Computed values

Vanadium (V, which isn't a vacancy) on Zn's site in zinc-blende ZnS (space group F-43m) (in its lowest form at each charge) was studied in r²SCAN (remark: not checked against measurements), where its one third of the trace of the isotropic elastic dipole tensor, Tr(P)/3, in the +1 charge state with the Fermi energy at the valence-band edge (positive if the defect expands the lattice) equals 2.6 eV.
Interstitial Ru in zinc-blende AlAs (space group F-43m) (in the lowest form on its migration path) was studied in PBEsol (remark: not checked against measurements), where its principal value of the isotropic elastic dipole tensor, P, for q = 0 (positive = expansive) equals 1.7 eV.
A vanadium atom occupying a Mg lattice site in rock-salt MgO (lowest formation energy configuration for each q) was studied in DD-r2SCAN (remark: the supercell may bias an open shell's anisotropy; not checked against measurements), where its one third of the trace of the isotropic elastic dipole tensor, Tr(P)/3, in the +1 charge state with the Fermi energy at the valence-band edge (positive if the defect expands the lattice) equals 0.7 eV.
A vanadium atom occupying a B lattice site in cubic BAs (lowest formation energy configuration for each q) was studied in DD-r2SCAN (remark: not checked against measurements), where its principal value of the isotropic elastic dipole tensor, P, for q = 0 (positive = expansive) equals 16.2 eV.